DFT results

Compound  Space group  System  Functional  Result
Sc2C (discandium carbide)  #166  -  PET-OMat-S (machine-learned potential)  mean atomic volume 17.8 Å^3/atom
CoPtNi2Al4  #99  -  AM05  electronic DOS in a window of about ±0.4 eV centered on the Fermi energy 0.461 states/eV per atom; spin polarization near EF 3.97 %; maximum atom-resolved spin moment 0.351 μB
wolframite-type nickel molybdate  -  Pt atom occupying a Mo lattice site (PtMo), 1-in-4 replacement  GGA-PBEsol  lattice parameter a 4.432 Å; lattice constant b 5.516 Å; lattice parameter c 4.913 Å; average nearest-neighbor distance at the 6-coordinate dopant site 1.997 Å; relative change in mean atomic volume -2.247 %
Cs2LiSb  #63  (010) slab, 8.7-Å-thick slab  SG4  electron affinity χ 0.98 eV